Computed values

SiBr4 (space group I-43m) was studied in HSE06+D3 (remark: doubtful: two programs disagree under rev-vdW-DF2), where its a equals 7.574 Å. CaSeO₃ (space group #14) (+0.75% biaxial strain in the (010) plane) was studied in DFT-PBEsol, where its E_strain equals 0.360 meV atom⁻¹ and its ⟨σ∥⟩ (tension positive) equals 0.853 GPa.